| formula | space group | system | theory | remark | result |
|---|---|---|---|---|---|
| magnesium aluminate spinel | Fd-3m | B interstitial (B_i) | r2SCAN with HSE06 band edges | a lower state may be missing; a further charge may be stable | max. stable charge state q 3 e |
| Mo | Im-3m | step along [1-11] on the (110) surface, unreconstructed, one layer high, from the vicinal (4 3 -1) surface with terraces 8.9 Å wide | GGA-PBEsol | the same calculation in r2SCAN+rVV10 missed its lab check | E_step per period along the step 450 meV; step formation energy β per unit length 166.0 meV/Å |
| cubic Y2O3 | Ia-3 | vacancy of O, net spin 0 μB at charge +2 and 1 μB at charge +1 | r²SCAN | from an extrapolated curve; such barriers missed their lab check, and real ones can be far lower | electron capture barrier E_b (classical, CCD, initial charge state q = +2) 0.55 eV |
| uncovered (111) face of copper | - | C atom (bonded to 3 H and N; one of 6 alike) of intact adsorbed HfCp(NMe2)3, areal coverage of 0.67 per square nanometer | r2SCAN on r2SCAN+rVV10 geometries | - | Bader effective charge of carbon in the ground state 0.28 e; QTAIM charge of C in the presence of the core hole, including the hole's charge -0.79 e; core-hole-induced increase in the adsorbate's Bader electron count (overestimates CT) 0.48 |
| α-cristobalite SiO2(101) with 4.9 single silanols per nm² | - | Cl atom (in C3H7Cl3MoO; bonded to Mo; accepting an H bond from O; one of 3 alike) of the adsorbed product of the step O-MoCl4* + iPrOH → O-MoCl3(OiPr)* + HCl (earlier: MoCl5 binds at O-H and loses Cl as HCl), coverage 0.61 per nm² | r2SCAN+rVV10 | the product may have lower forms | bonded Cl–Mo distance 2.36 angstrom; length of the hydrogen bond accepted from oxygen, measured between H and the acceptor 2.12 angstrom; height above the topmost non-hydrogen atom of the adsorbate-free surface 1.3 angstrom |
| amorphous InGaZnO4 of low density (4.75 g/cm³) | - | Zn atom (bonded to 4 O at 1.97 to 2.02 Å), defect-free, quenched sample 3 | HSE06 on r2SCAN geometries | such values missed their lab check; a learned potential made the glass | ⁶⁷Zn quadrupole coupling constant (C_Q) 11.2 MHz |
| hydroxylated monoclinic ZrO2(-111) with 4.5 bridging OH nm⁻² | - | reaction O-[C3H9Si]* + MoCl5 → O-MoCl4* + [C3H9Si]Cl at a full inhibitor layer of (dimethylamino)trimethylsilane (bound by SiMe3(NMe2) + H* → SiC3H9* + C2H7N; 3.0 per nm²), 1.33 nm² surface unit cell, gas-phase pressure of 10 Pa | transition-state theory on r2SCAN+rVV10 | not checked against measurements; a higher saddle may lie on the way; a surface atom is drawn up, over an unknown barrier; an unconfirmed saddle; other bonds change too; with estimated vibrations | activation energy for reaction out of the adsorbed state from the Arrhenius equation at 400 °C 0.61 eV; log10 of the attempt frequency for reaction from the adsorbed state in s⁻¹ at 400 °C 12.0; lg(k/s⁻¹) for the reaction starting from the adsorbed state, 400 °C 7.4; log10 of the reverse rate constant in s⁻¹ at 400 °C 0.5; log10 of the reactive sticking probability at 400 °C -7.0 |
| amorphous In-Ga-Zn oxide (In:Ga:Zn = 1:3:2) | - | O atom (bonded to 3 In and 1 Ga at 1.84 to 2.41 Å), defect-free, quenched sample 3 | HSE06 on r2SCAN geometries | such values missed their lab check; a learned potential made the glass | nuclear quadrupole coupling constant C_Q of ¹⁷O -2.70 MHz |